Calculated properties

Q: What does PBE give for B7C3Nb5Ta5 [Amm2, no. 38]?
A: The E_f is -0.71 eV atom⁻¹.

Q: What does r2SCAN+D4 give for TaXeF7 [P1]?
A: The E_f is -2.53 eV atom⁻¹.

Task: estimate the r2SCAN result for B6Ca2Pt3Rh6 [P6/mmm, no. 191].
Answer: E_f -0.57 eV atom⁻¹

Task: estimate the r2SCAN result for Gd6Ir2Al [Immm].
Answer: E_f -0.56 eV atom⁻¹

Task: estimate the PBE+D3 result for AsCl7 [R3m].
Answer: E_f -0.42 eV atom⁻¹

Q: What does r2SCAN+rVV10 give for Cl3CuFK2 [Amm2, no. 38]?
A: The E_f is -1.87 eV atom⁻¹.

Q: What does vdW-DF-cx give for PaNI [R-3m]?
A: The E_f is -1.60 eV atom⁻¹.

Q: What does r2SCAN give for Rb2Mn2CrS4 [Ibam]?
A: The E_f is -1.21 eV atom⁻¹.